Calculations on Pd2AuZn3 [P4/mmm, #123] (under an applied pressure of 2.5 GPa) with HSE06 yield a density of states within about 0.2 eV of the Fermi level of 0.204 states/eV per atom. Calculations on Zr2CuPdAl2 [C2/m, #12] with PBEsol (remark: doubtful: the cells may be in different spin or electronic states, so their differences needn't come from the stated change) yield an energy of mixing from ZrCuAl and ZrPdAl in the Imma structure of 1.846 meV/atom.